When the gas-phase silylation reaction Rh(CH2CHCH2)3 + SiH2Cl2 → Rh(CH2CHCH2)2(SiHCl2) + CH3CHCH2 is calculated with r²SCAN-D4//ωB97X-D3(BJ) (remark: not checked against measurements), the H(TS) − H(separated reactants) at 298 K on the singlet (S = 0) surface is 27.0 kJ/mol.
When the gas-phase reaction AlH2(CH3O) → AlH3 + HCHO is calculated with PBE0-D3(BJ) (remark: the same calculation in ωB97M-V missed its lab check on main-group barriers; the saddle lies below the separated products), the ΔH‡(298 K), single step is 182.9 kJ/mol and the single-step activation entropy at 298 K and 1 bar is -4 J/(mol K).
We ran PBE0-D3(BJ) on the gas-phase reaction HfCp(OiPr)3 → HfCp(OH)(OiPr)2 + propene (remark: not checked against measurements) and found that its one-step activation enthalpy at 298 K is 258.1 kJ/mol and its single-step entropy of activation, ΔS‡, at 298 K and 1 bar is 9 J/(mol K).
We ran ωB97M-V//PBE0-D3(BJ) on the gas-phase reaction V(NMe2)4 + HF → VF(NMe2)3 + HNMe2 (remark: not checked against measurements; the reactants first form a complex; the barrier from the reactants' complex may be much higher) and found that its one-step activation enthalpy at 298 K relative to the separated reactants is -34.1 kJ/mol, its Δ‡G (one step, 298 K, 1 bar, from separated reactants) is 11 kJ/mol, its Δ‡G (one step, 500 K, 1 bar, from separated reactants) is 41 kJ/mol and its Δ‡G (one step, 700 K, 1 bar, from separated reactants) is 71 kJ/mol.